crystal & space group & system & theory & remark & result \\
\hline
Ru & Fm-3m & under uniaxial tension along [110], all other stress components relaxed & r2SCAN meta-GGA & past the first instability in r2SCAN & interatomic distance for the most elongated Ru–Ru neighbor pair under 5% tensile strain 2.810 angstrom; interatomic distance for the most elongated Ru–Ru neighbor pair under 7.5% tensile strain 2.877 angstrom; interatomic distance for the most elongated Ru–Ru neighbor pair under 10% tensile strain 2.944 angstrom; interatomic distance for the most elongated Ru–Ru neighbor pair under 12.5% tensile strain 3.011 angstrom; interatomic distance for the most elongated Ru–Ru neighbor pair under 15% tensile strain 3.078 angstrom; interatomic distance for the most elongated Ru–Ru neighbor pair under 17.5% tensile strain 3.145 angstrom \\
hexagonal GaN & - & Zn_Ga–Mn_Ga, charge +1, spin 1, about Cs symmetry, nucleus: Ga with 4 N at 1.92 to 2.02 Å, 3.19 Å from the atom with the most spin, mean of 2 alike & r2SCAN on HSE06 geometries & the isotropic part lacks core polarization; in a test radical the isotropic part was over 25% off the all-electron value & ⁶⁹Ga isotropic hyperfine coupling 29.4 MHz; Ga-69 dipolar hyperfine constant A_dip (A∥ = A_iso + 2A_dip) 2.37 MHz \\
non-crystalline In–Ga–Zn oxide with [In]:[Ga]:[Zn] = 1:4:1 & - & H atom (of a hydroxyl; nearest O at 1.062 and 1.41 Å; its O has Ga at 1.85 Å (which has 4 O), Ga at 1.87 Å (5 O)) at interstitial H (charge -1; as a hydroxyl; nearest metals Ga at 2.3 Å, Ga at 2.5 Å, Ga at 2.5 Å, Ga at 2.9 Å and In at 3.3 Å) & HSE06 on r2SCAN geometries & such values missed their lab check, which had only other elements; a learned potential made the glass; metals trap two of the electrons, and in HSE06 such forms are almost never as stable as charge +1; includes a lasting rearrangement of the glass & ²H quadrupolar coupling constant (C_Q) 0.087 MHz; EFG asymmetry parameter η 0.27 \\
V_O + 2 H near the amorphous HfO2/amorphous SiO2 interface, model 2 & - & distance from interface 1 into the amorphous HfO2: 0.3 Å & HISS & one site in one model; shallow levels aren't counted; the passivant doesn't stay bonded at the defect; includes a wider rearrangement of the stack; its depth differs with its charge & thermodynamically stable charge state with EF at the valence band maximum of amorphous HfO2 4 e; stable charge state at the CBM of amorphous HfO2 0.00 e \\
Cu on Pt(111)-supported pseudomorphic bilayer Ru (one adatom) & - & - & RPBE & not checked against measurements; the added element's arrangement is assumed & surface migration energy by the hopping mechanism, easiest direction 0.097 eV \\
4H-SiC(11-20) passivated with hydrogen except at the sites involved & - & reaction SiH2(g) + CH3* → CH2(SiH3)* (insertion in a surface bond) at a surface Si atom, H on an adjacent C atom, 1.07 nm² surface cell & r2SCAN+rVV10 & - & Δμz per cell at the TS relative to the surface before reaction (z along the outward normal) -0.15 e Å; change in the cell's outward dipole with the products adsorbed, from the surface before the step -0.09 e Å \\
Ge(001)-2×1 with the top layer replaced by Si, H-covered elsewhere & - & band of the antisymmetric stretch of H bonded to two Si (one mode per cell) at the reacting site after the step Cl* + H* → HCl(g) (with both atoms from the first of two neighbouring top atoms that aren't dimerised (SiH-Cl and SiH-H); each site atom also has an outer H), cell covering 2.6 square nanometres & rev-vdW-DF2 & not checked against measurements; the product may have lower forms & infrared band strength per cell for out-of-plane polarisation 1.0 km/mol \\
alpha-Al2O3 & R-3c & Ga on Al's site next to interstitial Cu, charge +3, spin 1, about C1 symmetry, nucleus: Al with 6 O at 1.80 to 1.99 Å and 1 Cu at 2.28 Å, 2.28 Å from the atom with the most spin & DD-PBE0 on HSE06 geometries & - & quadrupole coupling constant CQ(²⁷Al) -0.72 MHz; Voronoi spin population of the atom -0.007 electrons \\
isolated Ag adatom on the bare TaC(100) surface & - & - & rev-vdW-DF2 & the same calculation in r2SCAN+rVV10 missed its lab check on metal adatoms & adsorption energy relative to the free atom (negative = bound) -1.719 eV \\
SnS-type monolayer of Si2STe (Si and S above, Si and Te below) & - & in a form with the cell's two metals shifted opposite ways, on the polar form's lattice & r2SCAN meta-GGA & not checked against measurements; the gap closes away from the polar form, so it's sensitive to the k-mesh & total energy with respect to the polar structure 326.17 meV per 4-atom cell \\
Al2SbAs & P-4m2 & point defect Cr_i, ordered alloy & HSE06 hybrid DFT & - & shortest Cr–Al bond length, q = +2 2.78 angstrom; shortest Cr–Al bond length, q = +1 2.74 angstrom \\
unmodified tantalum (110) & - & ordered monolayer of the carboxylic acid C7H5F9O2 (R-COOH → RCOO* + ½ H2, R = 1H,1H,2H,2H-perfluorohexyl), 3.26 molecules/nm², 1 per cell & optB88-vdW on rev-vdW-DF2 geometries & not checked against measurements; noisy by about 0.05 eV & work function of the bare surface 4.97 eV \\
amorphous In-Ga-Zn oxide (In:Ga:Zn = 1:3:2) & - & O atom (bonded to 2 In and 2 Ga; 4.00 Å from the defect) at interstitial H (charge -1; as a hydroxyl; nearest metals Zn at 2.6 Å, Zn at 2.7 Å, Ga at 2.7 Å, In at 2.8 Å and Ga at 2.9 Å) & r2SCAN meta-GGA & such values missed their lab check; a learned potential made the glass; metals trap two of the electrons, and in HSE06 such forms are almost never as stable as charge +1 & ¹⁷O C_Q -2.87 MHz; EFG asymmetry parameter η 0.66 \\
amorphous In-Ga-Zn oxide (In:Ga:Zn = 3:1:1) & - & O atom (of those within 4 Å) whose 1s level changes most at an O vacancy (charge +2) & r2SCAN with half a core hole & such values missed their lab check; a learned potential made the glass; some sites aren't minima in HSE06; some sites include a lasting rearrangement of the glass & site-to-site variation in the centroid shift of the oxygen K-edge absorption spectrum (1σ, 34 sites) 0.19 eV; O K-edge NEXAFS centroid shift from the defect-free reference at the same atom, averaged over 5 sites with 2 In, 1 Ga and 1 Zn nearest neighbors -0.22 eV; shift of the O K-edge absorption centroid relative to the same atom without the defect, mean over the 4 sites bonded to 3 In -0.21 eV; shift of the O K-edge absorption centroid relative to the same atom without the defect, mean over the 4 sites bonded to 4 In -0.30 eV; O K-edge NEXAFS centroid shift from the defect-free reference at the same atom, averaged over 5 sites with 1 In, 1 Ga and 1 Zn nearest neighbors -0.16 eV \\
ZB InP & - & carbon hopping between interstitial positions, path: the lowest for long-range travel, charge 0 & DFT (PBEsol) & a change of spin could lower the barrier; the same calculation in r2SCAN missed its lab check & lowest eigenvalue of the saddle-point elastic dipole tensor relative to the orientation-averaged ground state (positive for lattice expansion) -4.2 eV; middle principal value of the elastic dipole difference between the transition state and the orientational average of the ground state, positive for expansion -1.9 eV; largest principal value of the saddle-point elastic dipole tensor relative to the orientationally averaged ground-state dipole tensor (positive for lattice expansion) 5.3 eV \\
amorphous-phase Si2N2O & - & reaction Si-N + HCl → Si-Cl + H-N of one molecule with one Si-N bond, one bond picked for low TS energy, r = 1.73 Å, attacked Si coordination: 1 O + 3 N, leaving N coordination: 3 Si (93°, 156° to the bond) & r2SCAN+rVV10 & a learned potential made the glass & ΔE_ZPE (free gas + empty glass → pre-reactive complex) 0.07 eV \\
OH-bearing amorphous InGaZnO4 in reconstructed form, with OH exchanged for Cl at 3.4 per nm² & - & recoil ejection of Zn from the surface, Zn kicked along the outward surface normal, bonded by 3 Zn-O and 1 Zn-Cl bonds, 1.79 Å beneath the topmost atom, 1.16 nm² supercell, T = 0 K & r2SCAN molecular dynamics & not checked against measurements; a learned potential made the glass & estimated final outward KE of escaped ZnO following a recoil of 14.59 eV 1.04 eV; estimated final outward KE of escaped ZnO following a recoil of 17.26 eV 4.74 eV \\
amorphous-phase As2Se3 & - & reaction As-Se + HCl → As-Cl + H-Se of one molecule with one As-Se bond, for cleavage of one 2.42 Å bond selected for a low transition-state energy, where the attacked As has 3 Se neighbors and the departing Se has 2 As neighbors, with an As–Se–As angle of 105° & PBE0-D3(BJ) on r2SCAN+rVV10 geometries & the same calculation in r2SCAN+rVV10 missed its lab check on reaction energies; a learned potential made the glass; the attacked bond doesn't fully break & overall reaction energy from the free gas molecule and guest-free glass to the product (negative if downhill) 0.09 eV \\
Ti2CN & I41/amd & Hf migration by the vacancy mechanism, an ordered alloy, on Ti's site, paired with a vacancy of Ti & RPBE on r2SCAN geometries & not checked against measurements; activation energies built on it missed their lab check & migration energy along [100] 4.36 eV; upper bound on the migration barrier for three-dimensional diffusion 4.97 eV; highest transition-state energy among the impurity hops, referenced to the ground-state impurity–vacancy complex 4.19 eV \\
CF4 adsorbed on aminated monoclinic HfO2(001), with 3.8 bridging NH2 and 3.8 bridging OH per nm² & - & coverage 0.95 per nm², intact & HSE06-D3//r2SCAN+rVV10 & not checked against measurements; the surface is metastable, as it has a lower form & adsorption energy (negative if bound) -0.22 eV \\
cubic GaP & - & point defect Ta_Ga, spin state with total moment 2 μB for defect charge 0 and 1 μB for defect charge -1 & HSE06 hybrid DFT & the spin is unsure; such values missed their lab check & luminescence band width at 0 K for capture of a hole by the defect with charge -1 0.12 eV \\
orthorhombic Pbca (antipolar) Hf0.5Zr0.5O2 doped with Mg at a 3.12% cation-site fraction and O-deficient through 1.56% compensating and 1.56% uncompensated O-site vacancies & - & relaxed lattice parameters and positions (zero stress), one Zr16Hf15MgO62 SQS, no configurational averaging & HSE06 on r2SCAN+rVV10 geometries & not checked against measurements & energy of the highest filled state with respect to the polar Pca2_1 phase's, with the anions as the alignment reference 0.05 eV; anion-aligned conduction band edge, with the polar Pca21 phase's conduction band edge as zero 0.05 eV \\
α-cristobalite SiO2(101) with a single-silanol density of 4.9 nm⁻² & - & band of the twist of CH2 bonded to C and O (the lower in wavenumber of 2 such; one mode per cell) at the reacting site after the step O-HfCl3* + glycol → O-HfCl2(OCH2CH2OH)* + HCl (earlier: HfCl4 binds at O-H and loses Cl as HCl), cell covering 1.6 square nanometres & r2SCAN+rVV10 & such values missed their lab check in r2SCAN+rVV10; the product may have lower forms & ω_harm 1249 cm⁻¹ \\
α-BeO & - & point defect Li_Be, spin state with total moment 1 μB for defect charge 0 and 0 μB for defect charge -1 & HISS & such values missed their lab check & vertical emission energy for radiative electron capture at charge state 0 7.71 eV; vertical optical transition energy for hole ionization at q = 0 3.13 eV \\
SiCl2N(CH3)2* dissociation to SiClN(CH3)2* + Cl* on the Ti5Si3(0001) surface exposing both Si and Ti & - & - & harmonic transition-state theory on r2SCAN+rVV10//rev-vdW-DF2 & the same calculation in rev-vdW-DF2 missed its lab check on barriers; run without spin, with rev-vdW-DF2's change with spin added; the program warned about an electronic state; the barrier may be too low, as DFT didn't follow the whole path & log10 kf(200 °C) in s⁻¹ 2.7; log10 kf(300 °C) in s⁻¹ 4.5; log10 kf(400 °C) in s⁻¹ 5.8; log10 of the reverse rate constant in s⁻¹ at 300 °C, per site at unit coverages -6.9 \\
freestanding (112)-oriented tetragonal ZrO2 (P42/nmc) thin film with a thickness of 8 cation layers & - & indices for (a, b, c) = (3.6, 3.6, 5.2) Å, 4 H2O(ads) per 37 Å² on each side & LDA on r2SCAN+rVV10 geometries & the same calculation in r2SCAN+rVV10 missed its lab check; the bare film is only metastable; it may have no barrier to the lower form; only metastable & total-energy change on adsorption per H2O added to the pristine slab (negative if stabilizing) -1.687 eV \\
gas-phase reaction TaCl5(PH3) → TaCl5 + PH3 & - & - & a collision-limit estimate on CCSD(T)//PBE0-D3(BJ) & not checked against measurements & log₁₀ of the upper-bound high-pressure-limit rate coefficient in s⁻¹ at 200 °C 10.3; log₁₀ of the upper-bound high-pressure-limit rate coefficient in s⁻¹ at 300 °C 11.5; log₁₀ of the upper-bound high-pressure-limit rate coefficient in s⁻¹ at 400 °C 12.2 \\
HI(ads) → H(ads) + I(ads) on Al/Rh-terminated RhAl(110) with a preadsorbed I coverage of 4.9 nm⁻² & - & 1.01 nm² of surface per periodic cell & RPBE//rev-vdW-DF2 & an adsorbed state may be short-lived; a lower path, on which other bonds change too, may exist; the reactant is unbound in this method, so this means little & activation energy (Ea) relative to the adsorbed reactant state 0.60 eV \\
non-crystalline In–Ga–Zn oxide with [In]:[Ga]:[Zn] = 2:1:3 & - & Zn atom (bonded to 5 O; 3.38 Å from the defect) at an O vacancy holding one H (charge -1; as H on metal; the missing O was bonded to 2 In and 2 Zn; nearest metals Zn at 1.7 Å, In at 1.8 Å, Zn at 2.0 Å, In at 2.4 Å and In at 3.5 Å) & r2SCAN meta-GGA & such values missed their lab check; a learned potential made the glass; it may ionize in a larger cell; metals trap two of the electrons, and in HSE06 such forms are almost never as stable as charge +1 & QCC C_Q for Zn-67 -15.8 MHz; EFG asymmetry parameter η 0.66 \\
reduction half-reaction of [Cu(C5HF6O2)(H2O)4]⁺ in aqueous solution, [Cu(C5HF6O2)(H2O)4]⁺ + e⁻ → [Cu(C5HF6O2)(H2O)2] + 2 H2O & - & ligand, in any protonation state: hexafluoroacetylacetonate & PBE0-D3(BJ)/SMD//B3LYP-D4 with 12 explicit outer waters & the method's mean absolute error on like measurements is 0.19 V & standard half-cell reduction potential versus SHE 0.15 V \\
wurtzite ZnO & P63mc & S on O's site next to a vacancy of Zn, charge -1, spin 1/2, about Cs symmetry, nucleus: O with 4 Zn at 1.96 to 1.99 Å, 3.59 Å from the atom with the most spin, mean of 2 alike & HSE06 hybrid DFT & this charge is never the stable one & PAW-sphere p spin population of the atom 0.020 electrons \\
monoclinic HfO2(010) between W(110) electrodes with 5.6 more O per nm² & - & Hf atom (bonded to 6 O at 2.06 to 2.25 Å and 1 H at 2.15 Å; bonded to the added H; 2.7 Å into the monoclinic HfO2(010) from the electrode's outer plane) at interstitial H (1.3 Å outside the electrode's outer plane) in a stack & LAK ΔSCF on r2SCAN geometries & atoms' shifts narrowly missed their lab check; one small model of the interface; a final state screened by an electron from the metal, up to 1 eV under the poorly screened one; the shift's zero is unsure by a few tenths of an eV; the frozen core made Hf's shifts 21% too large in test molecules & Hf 4f CLS vs. the average BE 3–5.5 Å from the metal in defect-free m-HfO2(010) -0.49 eV \\